{"compound": "CdSnO3", "space_group": "C2/m", "system": "-2.4% biaxial strain in the (001) plane", "method": "DFT (PBEsol)", "volume per atom [A^3/atom]": 13.8}
{"compound": "CuCo4AlSe8", "space_group": "F-43m", "system": "-0.5% uniaxial strain along [111]", "method": "MACE-MPA-0 (machine-learned potential)", "volume per atom [A^3/atom]": 18.5}
{"compound": "AgGaMnO4", "space_group": "Cmcm", "method": "PBE+U", "net spin moment [μB/atom]": 0.46}
{"compound": "Pd3Zn2", "space_group": "Fmmm", "method": "PET-OMAD-S (machine-learned potential)", "E_form [eV per atom]": -0.52}